Simulation summary

cubic MoNbW₂ [Fm3̄m], tantalum substituting for niobium (Ta_Nb), 12.5% Ta by DFT (PBEsol) -> DOS within ~0.4 eV of EF 0.476 states/eV per atom
(101̄0)-oriented trigonal Pb₃S₂Se₄Sn₃ surface [P3̄m1], 3.6 Å film by r2SCAN meta-GGA -> average nearest-neighbor distance 2.665 angstrom, film thickness (nucleus to nucleus) 4.459 angstrom, minimum nearest-neighbour distance 2.527 angstrom